Calculated properties

Formula; Symmetry; Theory; Remark; Result
Si3B3O9N; R32; DFT-r2SCAN; -; "G-modulus 10 GPa; Young's modulus (Y) 28 GPa"
AlZnHgCuS₄ (101); I4̄, #82; r2SCAN+rVV10; may be polar; E_surf 0.8 J/m²
MgAl2Te4; I-4; r2SCAN+rVV10; -; "ρ 4.34 g cm⁻³; ΔE vs. competing phases -19 meV/atom; crystal binding energy relative to isolated atoms 3.45 eV/atom"
rock-salt YN; Fm3̄m, #225; DFT-r2SCAN; -; "G-modulus 129 GPa; Young's modulus (Y) 308 GPa"
Y₃Si₆N₁₁; P4bm, #100; DFT-r2SCAN; -; ΔEf -1.5 eV/atom
Cd4BeTe5; I-4; a fit to the RPA's screening (on r2SCAN's bands); -; screening parameter μ 1.15 Å⁻¹
TaO(AsO4); Cmc21; DFT-r2SCAN; -; "ρ 5.11 g cm⁻³; ΔE vs. competing phases -60 meV/atom; crystal binding energy relative to isolated atoms 5.80 eV/atom"
Tc₂ScSiC (112); Cmcm, #63; DFT-r2SCAN; -; E_surf 2.0 J/m²